According to LDA, the (112̄0) face of Mg₂SeTe (R3̄m) (8.0 Å film) has a surface formation energy of 0.72 J/m².
According to WC, the (101) surface of Ga8Sn (I4/mmm) (8.0 Å film) (remark: doubtful: it includes the strain energy of another functional's geometry) has a surface formation energy of 0.52 J/m².
At the HSE06 level, the (0 1 0) face of Ag₃Au₄ (Immm) (10.2 Å film) (remark: doubtful: it includes the strain energy of another functional's geometry) shows a surface formation energy of 0.92 J/m².
At the MS0 level, the (0 1 0) face of V₂SrO₆ (C2/m) (5.4 Å film) (remark: doubtful: it includes the strain energy of another functional's geometry) shows a surface formation energy of 0.59 J/m².
At the HSE06 level, the (0 0 1) face of Sn₄AuSb (C2/c) (11.8 Å film) (remark: doubtful: it includes the strain energy of another functional's geometry) shows a surface formation energy of 0.35 J/m².
At the HSE06 level, the (0 0 1) face of WK₃S₄ (I4̄3m) (15.2 Å film) (remark: doubtful: it includes the strain energy of another functional's geometry) shows a surface formation energy of 0.21 J/m².
According to HISS, the (001) surface of ZrAgAl (Cmcm) (10.8 Å film) (remark: doubtful: it includes the strain energy of another functional's geometry) has a surface formation energy of 1.52 J/m².
At the vdW-DF-C09 level, the (0001) face of NiRh₄Si₂ (R3̄m) (13.1 Å film) (remark: doubtful: it includes the strain energy of another functional's geometry) shows a surface formation energy of 2.31 J/m².
According to PBEsol, the (1 0 0) face of Co₃Ta (I4/mmm) (9.0 Å film) has a surface formation energy of 3.26 J/m².
According to PET-OMAD-S+D3(BJ) (machine-learned potential), the (1 0 0) face of AlB₂P₂As (I4̄m2) (8.6 Å film) has a surface formation energy of 1.61 J/m².
According to r2SCAN, the (0 0 1) face of IrNb (Pmma) (4.8 Å film) has a surface formation energy of 2.12 J/m².
According to r2SCAN, the (1 1 0) face of AgCsS₃ (C2/c) (10.3 Å film) (remark: doubtful: a label or description may not fit the structure that was computed) has a surface formation energy of 0.18 J/m².
According to r2SCAN+SOC, the (1 0 1) face of ZnIr₃V₂ (P4/mmm) (10.7 Å film) has a surface formation energy of 2.62 J/m².
According to PBEsol, the (11-20) surface of HfTiN (P3m1) (9.3 Å film) has a surface formation energy of 2.42 J/m².
At the optB88-vdW level, the (100) surface of Ba2Cu2Cd2S5 (C2/m) (13.2 Å film) (remark: doubtful: it includes the strain energy of another functional's geometry) shows a surface formation energy of 0.65 J/m².
At the PBEsol level, the (0 1 0) face of Pt₄La₃Ge₂ (C2/m) (8.6 Å film) shows a surface formation energy of 1.28 J/m².
At the PBEsol level, the (0 1 0) face of InAg₂Mg₈ (Imm2) (7.1 Å film) shows a surface formation energy of 0.81 J/m².
At the PBEsol level, the (100) surface of RbSnCl3 (P21/m) (11.0 Å film) shows a surface formation energy of 0.13 J/m².
At the PET-MAD-S 1.6 (machine-learned potential) level, the (100) surface of AgF3 (Pnma) (8.6 Å film) shows a surface formation energy of 0.45 J/m².
At the CHGNet 0.3.0 (machine-learned potential) level, the (112̄0) face of MnSc₂MgO₆ (R3̄) (7.9 Å film) shows a surface formation energy of 0.97 J/m².
According to HSE12, the (1 1 0) face of Pt₂YBa (P4/mmm) (7.5 Å film) (remark: doubtful: it includes the strain energy of another functional's geometry) has a surface formation energy of 0.71 J/m².
According to HSE12s, the (0 0 1) face of NbTa₁₀ (C2/m) (21.3 Å film) (remark: doubtful: it includes the strain energy of another functional's geometry) has a surface formation energy of 2.86 J/m².
According to AM05, the (1 1 0) face of Zn₂Pd₃Ti (P4/mmm) (8.1 Å film) (remark: doubtful: it includes the strain energy of another functional's geometry) has a surface formation energy of 1.94 J/m².
At the PBEsol level, the (1 1 1) face of IrCa₆Sr₂ (Fm3̄m) (6.5 Å film) shows a surface formation energy of 0.40 J/m².
According to LDA, the (001) surface of Ta4Nb (I4/m) (11.5 Å film) (remark: doubtful: it includes the strain energy of another functional's geometry) has a surface formation energy of 2.84 J/m².
According to PBEsol, the (0 0 1) face of Au₁₂Ge (Im3̄) (7.7 Å film) has a surface formation energy of 1.02 J/m².
At the r2SCAN+SOC level, the (101̄0) face of Sn₂Al₃PtCa₃ (P6̄2m) (6.3 Å film) (remark: doubtful: it includes the strain energy of another functional's geometry) shows a surface formation energy of 0.95 J/m².
According to HSE06, the (110) surface of Ti3PN (Cmcm) (12.1 Å film) (remark: doubtful: it includes the strain energy of another functional's geometry) has a surface formation energy of 2.41 J/m².
According to TM, the (010) surface of CoPTe (Pca21) (5.8 Å film) (remark: doubtful: it includes the strain energy of another functional's geometry) has a surface formation energy of 0.91 J/m².
At the HSE06 level, the (0001) face of Ni₃Ta (P6₃/mmc) (8.5 Å film) (remark: doubtful: it includes the strain energy of another functional's geometry) shows a surface formation energy of 2.37 J/m².
According to SCAN+rVV10, the (100) surface of In2GaP2Sb (I-4m2) (8.4 Å film) (remark: doubtful: it includes the strain energy of another functional's geometry) has a surface formation energy of 0.65 J/m².
At the PBEsol level, the (010) surface of Ga6PAs5 (Cm) (11.9 Å film) shows a surface formation energy of 0.70 J/m².